Simulation summary

Calculations on Sc2Se (P63mc) (on the lattice of Sc2S) with r²SCAN (remark: without LO-TO splitting) yield a highest zone-center phonon of 281 cm-1. Calculations on hexagonal ScCo₃B₂ (P6/mmm) (+3% uniaxial deformation along [112̄0]) with r²SCAN (remark: without LO-TO splitting) yield a highest zone-center phonon of 667 cm-1. Calculations on monoclinic ordered Ba₁.₅Sr₀.₅ZnPSb (Pm) with GGA-PBEsol (remark: without LO-TO splitting) yield a highest zone-center phonon of 350 cm-1. With r²SCAN, we obtain for orthorhombic Ti₃Ta₂NbFe₃Ru₃ (Cmm2) (remark: without LO-TO splitting) a highest zone-center phonon of 317 cm-1.